- Y2S2Te in Immm: TPSSh computed bandgap 2.55 eV